Q: What does r2SCAN meta-GGA give for an O vacancy with added S near the interface of amorphous Al2O3 on amorphous InGaZnO4 (0.6 Å into the amorphous Al2O3 from interface 1) (remark: one site in one model; shallow levels aren't counted; the passivant doesn't stay bonded at the defect; includes a wider rearrangement of the stack; a more oxidized form may be more stable; its depth differs with its charge)?
A: The preferred charge state for a Fermi level at the valence band top of amorphous InGaZnO<sub>4</sub> is 6 e.

Q: What does HISS give for V_O + N near the interface of a-SiO<sub>2</sub> on a-InGaZnO<sub>4</sub> (model 2) (2.3 Å into the amorphous InGaZnO4 from interface 1) (remark: one site in one model; shallow levels aren't counted; the defect moves or rebonds away from this site; includes a wider rearrangement of the stack; a more oxidized form may be more stable)?
A: The preferred charge state for a Fermi level at the valence band top of amorphous InGaZnO<sub>4</sub> is 5 e.